Computed values

At the DFT (r2SCAN) level, an O atom (bonded to 2 In and 2 Zn; 3.61 Å from the defect) at interstitial H (charge -1; as a hydroxyl; nearest metals Zn at 2.5 Å, Ga at 2.5 Å, In at 2.8 Å, Zn at 2.8 Å and In at 3.0 Å) in amorphous In-Ga-Zn oxide (In:Ga:Zn = 2:2:1) (remark: not checked against measurements; a learned potential made the glass; metals trap two of the electrons, and in HSE06 such forms are almost never as stable as charge +1; without the cell's charged background, about 0.2 eV higher per unit of positive charge; with the core hole its sign may differ) shows an initial-state O 1s binding-energy shift (relative to its element's mean in the defect-free film) of 0.17 eV and an initial-state O 1s binding-energy shift (relative to the same atom without the defect) of 0.07 eV.

At the DFT (LDA) level, polar orthorhombic (Pca21) Hf0.5Zr0.5O2 ((111) film at +2% biaxial strain, one quasi-random Hf16Zr16O64 cell, uniform polarization reversal through the tetragonal structure) (remark: not checked against measurements) shows a switching barrier of 44.4 meV per formula unit and a spontaneous polarization (half the charge switched along c) of 51.6 μC/cm².

According to harmonic transition-state theory on rev-vdW-DF2, the reaction Mo(PF3)* → Mo* + PF3* on Mo(110) (remark: this method missed its lab check on barriers; no saddle, as the path falls straight to the products) has a log10 of the forward rate constant in s⁻¹ (200 °C) of 9.9, a log10 of the forward rate constant in s⁻¹ (300 °C) of 10.3, a log10 of the forward rate constant in s⁻¹ (400 °C) of 10.6 and a log10 of the backward rate constant in s⁻¹ (300 °C, per site at unit coverages) of 12.4.

According to transition-state theory with Eckart tunneling on r2SCAN-D4//ωB97X-D3(BJ), AlF₃ + Si₂H₆ → Al(SiH₃)F₂ + SiH₃F (silylation, gas phase) (remark: not checked against measurements) has a log10 of the rate constant in cm³ molecule⁻¹ s⁻¹ (100 °C, high-pressure limit) of -22.9, a log10 of the rate constant in cm³ molecule⁻¹ s⁻¹ (200 °C, high-pressure limit) of -21.0, a log10 of the rate constant in cm³ molecule⁻¹ s⁻¹ (300 °C, high-pressure limit) of -19.7 and a log10 of the rate constant in cm³ molecule⁻¹ s⁻¹ (400 °C, high-pressure limit) of -18.8.